Calculated properties

Bi₄S₃Te₃, two-dimensional crystal by DFT-LDA (remark: doubtful) => hole mass (harmonic mean over directions) 0.736 m_e
BiSbTe₃, two-dimensional crystal by DFT (PBE) => hole mass (harmonic mean over directions) 0.525 m_e
monoclinic SnSSe (Cc), uniaxial [010] strain of -1.6% by DFT (PBEsol) => hole mass (harmonic mean over directions) 0.414 m_e, energy relative to the unstrained cell 0.235 meV/atom, uniaxial stress, positive in tension -0.135 GPa
monoclinic LuScSi₂O₇ (C2), lattice fixed to that of YLuSi₂O₇ by DFT (PBE) (remark: doubtful) => hole mass (harmonic mean over directions) 2.646 m_e
tetragonal SrSe₂ (I4/mmm) by DFT (PBEsol) => hole mass (harmonic mean over directions) 0.629 m_e
monoclinic In₂GaAl₃N₆ (Cm), under biaxial strain of -2.25% in the (001) plane by DFT (PBEsol) => hole mass (harmonic mean over directions) 1.183 m_e, energy relative to the unstrained cell 12.49 meV/atom, mean in-plane stress, positive in tension -7.380 GPa
monoclinic Sc₂TaNbO₈ (P2), [010], [100] shear strain component = +4.5% by DFT-LDA (remark: doubtful) => hole mass (harmonic mean over directions) 2.774 m_e
chalcopyrite CuAlS2 (I-42d) by DFT (PBE) => hole mass (harmonic mean over directions) 0.726 m_e; vs expt.: hole mass = 1.1 m_e (single crystal, heavy holes, topmost valence band V1, from exciton translation mass 1.0-1.3, exciton reflectivity analysis)
hexagonal Ga₂Se₃ (P6₁22), at 3 GPa by DFT (PBEsol) => hole mass (harmonic mean over directions) 0.520 m_e
monoclinic BaSrSb₄O₁₂ (P2/m), uniaxial [100] strain of +1.5% by vdW-DF2 (remark: doubtful) => hole mass (harmonic mean over directions) 3.073 m_e
trigonal LaYLu₂O₆ (P-3m1) by DFT-LDA (remark: doubtful) => hole mass (harmonic mean over directions) 1.242 m_e
trigonal Hf₃SnS₈ (P-3m1), under biaxial strain of +2% in the (0001) plane by PBE+D3(BJ) => hole mass (harmonic mean over directions) 0.687 m_e, energy relative to the unstrained cell 8.425 meV/atom, mean in-plane stress, positive in tension 3.089 GPa